- epsilon-indium(II) selenide, gold substitutional on selenium (site 1 of 2), 1/16 substitution: optB88-vdW maximum local spin moment 0.098 μ_B
- monoclinic Co5Ni4CuAg2 (Cm): DFT (r2SCAN) cell volume per atom 11.9 A^3/atom
- hexagonal niobium(IV) selenide (P63/mmc), copper substitutional on niobium (site 2 of 2), 1/12 substitution: mBEEF (remark: doubtful: it includes the strain energy of another functional's geometry) substitution energy E_sub 3.87 eV
- orthorhombic SrMg2Au (Cmcm): DFT (r2SCAN) cell volume per atom 26.2 A^3/atom
- La2Pt4AlGe3 (P-4m2), neutral Pt vacancy (site 3 of 3), 30-atom cell, from the pure elements: PET-OMat-S (machine-learned potential) E_f 2.46 eV
- Sc4IrNi2Zn (R-3m), neutral Zn-on-Ir antisite, 32-atom cell, from the pure elements: hybrid DFT (HSE06) (remark: doubtful: it includes the strain energy of another functional's geometry) E_f 2.16 eV
- Ga5Al2Sb7 (Cm), Sn substituting for Ga (site 5 of 5), 1 in 15: hybrid DFT (HSE06) (remark: doubtful) substitution energy E_sub 1.40 eV
- Nb4InAlC2 (Amm2): DFT (r2SCAN) lattice constant a 14.21 angstrom, length of lattice vector b 3.140 angstrom, c 5.446 angstrom, crystallographic density D_x 7.348 g cm⁻³, average nearest-neighbor distance 2.377 angstrom, mean nearest-neighbour (NN) distance of indium for a coordination number of 12 3.089 angstrom